| Formula | System | Theory | Remark | Core-level Hf 4f7/2 binding energy (from the vacuum level of the adsorbate-free surface, calibrated to one measured line) [eV] |
|---|---|---|---|---|
| pristine monoclinic HfO2(-111) | surface Hf atom (bonded to 6 O, and to Cl of the adsorbate; 1.3 Å below the adsorbate-free surface's top heavy atom) beside reacted HCl (split into Cl (on Hf) and H (on O)), surface concentration Γ = 0.76 nm⁻² | r2SCAN ΔSCF on r2SCAN+rVV10 geometries | its lab check passed, but had no case like this; its calibration, in a metal, may not carry over; other products may be lower; less sure for a transition metal in a compound | 21.68 |